First-principles data

Within HSE06-D3//r²SCAN+rVV10, ZnEt2 adsorbed on bare amorphous HfO2 (coverage 0.84 per nm², reacted: split into ZnC2H5 (on O) and C2H5 (on Hf), 1 Zn-C bond opened) (remark: not checked against measurements; one small patch, and a learned potential made the glass; other products may be lower) is found to have an energy of reactive adsorption from the gas phase, negative for exothermic adsorption of -2.32 eV.

gaseous SiMe2F2 (name: difluorodimethylsilane) was studied in binary-encounter-Bethe (BEB) theory on Hartree-Fock orbitals with an ωB97M-V threshold (remark: this method missed its lab check), where its peak total electron-impact ionisation cross-section equals 9.64 Å².